1. tetragonal niobium trialuminide (NbAl3) in I4/mmm, No. 139, He hopping between interstitial positions: RPBE on rescaled r²SCAN geometries (remark: not checked against measurements; one hop wasn't confirmed by a DFT saddle, so a barrier may be higher) Em in the (001) plane (w/o ZPE) 0.92 eV, diffusion barrier in the (001) plane with r2SCAN zero-point correction 0.86 eV